Calculated properties

Compound	Symmetry	System	Functional	Remark	Result	measured
S	P3221	-	PBE+D3(BJ)	-	static dielectric constant ε0 6.1	S (Fddd): static permittivity 4 (293 K, mean value)
InGa7Se8	P3m1	-	r2SCAN+D3(BJ)	-	calculated band gap Eg 1.26 eV	-
Pb2Sn2SeTe3	Pmmm	-	r2SCAN	-	volume 32.3 Å3/atom	-
Ni2AsSb	P-6m2	-	PBE	-	N(E) within ~0.2 eV of EF 0.515 states/eV per atom; average Fermi velocity 5.880 10⁵ m/s	-
TaReTe4	P-6m2	-	PBE	-	calculated band gap Eg 0.00 eV	-
wurtzite SiC	-	starting from the wurtzite structure	PBEsol	-	energy relative to the P63mc (form 1) phase 3.36 meV/atom	-
AgCuAs2S2	Pmn21	-1.5% uniaxial strain parallel to [100]	PBE+D3(BJ)	-	N(E) within ~0.4 eV of EF 0.076 states/eV per atom	-
half-Heusler ScNiSb	-	-	LDA	without LO-TO splitting	highest phonon wavenumber at q = 0 (without LO–TO splitting) 254 cm⁻¹	-
VMnAlC	P3m1	17% unlike-species pairs, P3m1 ordering	PBE	-	volume 11.6 Å3/atom	-
CoNi2Si6	I4/mmm	-	SevenNet-l3i5 (machine-learned potential)	-	formation enthalpy -0.42 eV per atom	-
TaSiCSn	P3m1	-	rev-vdW-DF2	-	formation enthalpy 0.49 eV per atom	-
YAgO2	P63/mmc	-	PBE	-	wavenumber of the lowest-lying optical phonon at the Brillouin zone centre (negative if imaginary) 30.83 cm⁻¹; mean electronic dielectric constant ε∞ 4.915; static refractive index n(0) averaged over directions 2.217; signed birefringence (nε − nω) -0.050	-
InYAl2N4	P-42m	(110) biaxial strain, ε = +1%	PBE	-	unit cell dimension a 4.725 angstrom; cell length c 4.949 angstrom; density ρ 4.716 g/cm3; average nearest-neighbor distance ⟨dNN⟩ 2.021 angstrom; minimum distance from Al to its nearest neighbors 1.952 angstrom; longest Al bond length in the first coordination shell 1.968 angstrom	-
HfZrCl8	P2	-	PBE0	-	calculated minimum direct energy gap 5.673 eV	-
La2NCl3	Ibam	(001) biaxial strain, ε = -0.5%	PBEsol	-	longest Cl bond length in the first coordination shell 3.697 angstrom; εzz (z normal to the (001) plane) 0.256 %	-
LuSiGeNbO8	I-4m2	P = 4 GPa	rVV10	-	volume 11.4 Å3/atom	-
Al2PAs	P-4m2	on the lattice of Ga2PAs	HSE06@PBE	-	calculated band gap Eg 1.85 eV	-
Ge3Si	P-3m1	uniaxially strained by +1.6% along [0001], zero transverse strain	PET-OMAD-S (machine-learned potential)	-	wavenumber of the lowest-lying optical phonon at the Brillouin zone centre (negative if imaginary) 51.99 cm⁻¹	-
vacancy-ordered double perovskite Cs2WCl6	-	-	SevenNet-l3i5 (machine-learned potential)	-	formation enthalpy -1.47 eV per atom	formation enthalpy -1446 kJ/mol (298 K, combustion calorimetry)
Mo2SSe3	P3m1	uniaxially strained by +3.6% along [0001], zero transverse strain	PBE+D3(BJ)	-	calculated band gap Eg 0.65 eV	-
WMoN2	P-3m1	-	WC	-	N(E) within ~0.2 eV of EF 0.448 states/eV per atom; average Fermi velocity 7.222 10⁵ m/s	-
WMoSSe3	P3m1	(0001) plane strained biaxially by -2.25%, remaining dimensions unchanged	GFN1-xTB (tight binding)	-	electron band mass 0.65 m₀	-
Pb2HfTiO6	R3m	-	GW (G₀W₀@PBE)	-	calculated minimum direct energy gap 3.889 eV	-
Cd3PSb	Pmm2	(001) biaxial strain, ε = -0.5%	PBEsol	-	unit cell dimension a 4.272 angstrom; length of lattice vector b 4.524 angstrom; cell length c 6.746 angstrom; density ρ 6.240 g/cm3; average nearest-neighbor distance ⟨dNN⟩ 2.705 angstrom; minimum distance from Cd to its nearest neighbors 2.640 angstrom	-
GaAlSb2	R3m	-	AM05	-	bulk modulus 52 GPa	-
IrNi3Si8	R-3m	(0001) biaxial strain, ε = +1.2%	rev-vdW-DF2	-	N(E) within ~0.4 eV of EF 0.274 states/eV per atom	-
Ta3Nb3CN2	P3m1	-0.75% biaxial strain in the (0001) plane	PBEsol	-	unit cell dimension a 3.079 angstrom; cell length c 14.61 angstrom; density ρ 11.93 g/cm3; average nearest-neighbor distance ⟨dNN⟩ 2.157 angstrom; minimum distance from Ta to its nearest neighbors 2.145 angstrom; longest Ta bond length in the first coordination shell 2.166 angstrom	-
TiAlSc2O6	R32	-	MACE-MPA-0 (machine-learned potential)	-	G_VRH 45.15 GPa; VRH Young's modulus 123.0 GPa; single-crystal elastic constant C11 265.1 GPa; single-crystal elastic constant C12 179.6 GPa; single-crystal elastic constant C13 89.87 GPa; single-crystal elastic constant C33 167.2 GPa	-
K2FeO3	Cmcm	-	vdW-DF2	doubtful: it includes the strain energy of another functional's geometry	formation enthalpy -1.84 eV per atom	-
In3AlAs4	Pm	-	HSEsol	doubtful: it includes the strain energy of another functional's geometry	ΔE relative to the Cm ordered structure (42% unlike pairs) 4.839 meV/atom	-
Fe4GeSi3	R3	(0001) biaxial strain, ε = +2%	PBE	doubtful: the gap is so narrow that the bands may be crossed or inverted	calculated minimum direct energy gap 0.149 eV	-
HgZnSeTe	P3m1	-	mBJ	-	electron band mass 0.09 m₀	-